According to r2SCAN shifted to the HSE06 gap, In1 K1 O6 Te2 [Pnma, No. 62] has a refractive index in the long-wavelength limit of 1.93, an optical dielectric constant of 3.72, an index of refraction at 589 nm of 1.98, a Δn(λ → ∞) of 0.088, a Δn(589 nm) of 0.101 and a reciprocal dispersive power of 25. At the r2SCAN shifted to the HSE06 gap level, YMgGaS4 [Imma] shows a refractive index in the long-wavelength limit of 2.39, an optical dielectric constant of 5.70, an index of refraction at 589 nm of 2.50, a Δn(λ → ∞) of 0.022, a Δn(589 nm) of 0.072 and a direct absorption onset at α = 1 μm⁻¹ of 1.59 eV. According to r2SCAN+rVV10 shifted to the HSE06 gap, RbLi2ScSb2 [P-3m1] has a refractive index in the long-wavelength limit of 3.32, an optical dielectric constant of 11.0, an index of refraction at 589 nm of 3.08, a Δn(λ → ∞) of 0.553, a Δn(589 nm) of 0.439 and a direct absorption onset at α = 1 μm⁻¹ of 1.14 eV. At the r2SCAN shifted to the HSE06 gap level, N6 Si2 Sr5 [C2/c, No. 15] shows a refractive index in the long-wavelength limit of 2.18, an optical dielectric constant of 4.73, an index of refraction at 589 nm of 2.28, a Δn(λ → ∞) of 0.049, a Δn(589 nm) of 0.067 and a direct absorption onset at α = 1 μm⁻¹ of 3.30 eV. At the r2SCAN+rVV10 shifted to the HSE06 gap level, Ba3 Ca1 S4 [P4/mmm, No. 123] shows a refractive index in the long-wavelength limit of 2.11, an optical dielectric constant of 4.46, an index of refraction at 589 nm of 2.21, a Δn(λ → ∞) of 0.006, a Δn(589 nm) of 0.008 and a reciprocal dispersive power of 15. According to r2SCAN shifted to the HSE06 gap, Li1 Nd1 O1 Se1 [P4/nmm, No. 129] has a refractive index in the long-wavelength limit of 2.25, an optical dielectric constant of 5.04, an index of refraction at 589 nm of 2.34, a Δn(λ → ∞) of 0.088, a Δn(589 nm) of 0.101 and a reciprocal dispersive power of 19. At the r2SCAN+rVV10 shifted to the HSE06 gap level, C5H6CoO4 [P2/c, No. 13] shows a refractive index in the long-wavelength limit of 1.61, an optical dielectric constant of 2.58, an index of refraction at 589 nm of 1.62, a Δn(λ → ∞) of 0.091, a Δn(589 nm) of 0.096 and a reciprocal dispersive power of 61. According to r2SCAN+U shifted to the HSE06 gap, Fe1 Na2 O6 Re1 [R-3, No. 148] has a refractive index in the long-wavelength limit of 2.47, an optical dielectric constant of 6.12, an index of refraction at 589 nm of 2.72, a Δn(λ → ∞) of 0.024, a Δn(589 nm) of 0.059 and a direct absorption onset at α = 1 μm⁻¹ of 2.74 eV. At the r2SCAN shifted to the HSE06 gap level, Ag1 C2 N5 [P21/c, No. 14] shows a refractive index in the long-wavelength limit of 1.88, an optical dielectric constant of 3.55, an index of refraction at 589 nm of 1.93, a Δn(λ → ∞) of 0.519, a Δn(589 nm) of 0.566 and a reciprocal dispersive power of 27. According to r2SCAN+rVV10 shifted to the HSE06 gap, Br6 Cs2 Pu1 [Fm-3m, No. 225] has a refractive index in the long-wavelength limit of 1.86, an optical dielectric constant of 3.45, an index of refraction at 589 nm of 1.93, a direct absorption onset at α = 1 μm⁻¹ of 2.68 eV, a calculated excess of the optical onset over the energy gap of 0.33 eV and a direct absorption onset at α = 10 μm⁻¹ of 3.56 eV. At the r2SCAN+rVV10 shifted to the HSE06 gap level, KLi2Bi [Pmmn] shows a refractive index in the long-wavelength limit of 2.73, an optical dielectric constant of 7.43, an index of refraction at 589 nm of 3.33, a Δn(λ → ∞) of 0.056, a Δn(589 nm) of 0.360 and a direct absorption onset at α = 1 μm⁻¹ of 1.36 eV. At the r2SCAN shifted to the HSE06 gap level, KDySiS4 [P21] shows a refractive index in the long-wavelength limit of 2.13, an optical dielectric constant of 4.53, an index of refraction at 589 nm of 2.20, a Δn(λ → ∞) of 0.084, a Δn(589 nm) of 0.099 and a reciprocal dispersive power of 21. According to r2SCAN shifted to the HSE06 gap, Rb4LaNp3O12 [Im-3m] has a refractive index in the long-wavelength limit of 2.01, an optical dielectric constant of 4.06, an index of refraction at 589 nm of 2.08, a reciprocal dispersive power of 18, a direct absorption onset at α = 1 μm⁻¹ of 2.96 eV and a calculated excess of the optical onset over the energy gap of 0.07 eV. At the r2SCAN+U+rVV10 shifted to the HSE06 gap level, Br8 Co2 Pu1 [C2/m, No. 12] shows a refractive index in the long-wavelength limit of 2.19, an optical dielectric constant of 4.79, an index of refraction at 589 nm of 1.72, a Δn(λ → ∞) of 0.167, a Δn(589 nm) of 0.548 and a direct absorption onset at α = 1 μm⁻¹ of 1.37 eV. According to r2SCAN+rVV10 shifted to the HSE06 gap, Br8 Cs1 H2 V1 [P-1, No. 2] has a refractive index in the long-wavelength limit of 2.49, an optical dielectric constant of 6.21, an index of refraction at 589 nm of 2.46, a Δn(λ → ∞) of 0.242, a Δn(589 nm) of 0.536 and a direct absorption onset at α = 1 μm⁻¹ of 1.37 eV. At the r2SCAN+rVV10 shifted to the HSE06 gap level, Na2B2O4(OH)4·6H2O [P-1, No. 2] shows a refractive index in the long-wavelength limit of 1.48, an optical dielectric constant of 2.19, an index of refraction at 589 nm of 1.49, a Δn(λ → ∞) of 0.080, a Δn(589 nm) of 0.084 and a reciprocal dispersive power of 82.